First-principles data

RPBE-D3//r2SCAN+rVV10 run on GeH4 on hydroxylated monoclinic HfO2(001) with 7.6 bridging OH per nm², non-dissociative adsorption, θ = 0.95 nm⁻² (remark: not checked against measurements) finished: adsorption energy E_ads (negative = exothermic) = -0.33 eV